Computed values

Q: What does r2SCAN, from the elastic constants give for KZnCrO4F (Pna21)?
A: The v_L (polycrystal) is 4.88 km s⁻¹, the polycrystalline shear wave velocity v_s is 2.74 km s⁻¹ and the Θ_D (elastic) is 365 K.

Task: estimate the r2SCAN, from the elastic constants result for ThMgAsN (P4/nmm).
Answer: v_L (polycrystal) 4.32 km s⁻¹, polycrystalline shear wave velocity v_s 2.42 km s⁻¹ and Θ_D (elastic) 284 K

Task: estimate the r2SCAN, from the elastic constants result for Mg2Sn(CN2)N2 (P-3m1).
Answer: v_L (polycrystal) 6.85 km s⁻¹, polycrystalline shear wave velocity v_s 3.22 km s⁻¹ and Θ_D (elastic) 424 K

Q: What does r2SCAN+U, from the elastic constants give for Mg9HfV3O14 (Pm)?
A: The v_L (polycrystal) is 7.76 km s⁻¹, the polycrystalline shear wave velocity v_s is 4.74 km s⁻¹ and the Θ_D (elastic) is 720 K.

Task: estimate the r2SCAN, from the elastic constants result for B2OS2 (Cmc21).
Answer: v_L (polycrystal) 8.20 km s⁻¹, polycrystalline shear wave velocity v_s 5.35 km s⁻¹ and Θ_D (elastic) 738 K

Task: estimate the r2SCAN, from the elastic constants result for MgO (Fm-3m).
Answer: v_L (polycrystal) 9.82 km s⁻¹, polycrystalline shear wave velocity v_s 6.13 km s⁻¹ and Θ_D (elastic) 953 K
When it is measured, the longitudinal speed of sound is 9.692 km/s, the transverse speed of sound is 5.964 km/s (periclase, polycrystal, 307.6 K) and the Debye temperature is 940 K (from elastic constants, low-temperature limit).

Task: estimate the r2SCAN, from the elastic constants result for ZnGa2GeN4 (Pmn21).
Answer: v_L (polycrystal) 7.43 km s⁻¹, polycrystalline shear wave velocity v_s 4.23 km s⁻¹ and Θ_D (elastic) 621 K

Q: What does r2SCAN+rVV10, from the elastic constants give for MgAl38SiSb40 (P-42m)?
A: The v_L (polycrystal) is 4.66 km s⁻¹, the polycrystalline shear wave velocity v_s is 2.53 km s⁻¹ and the Θ_D (elastic) is 271 K.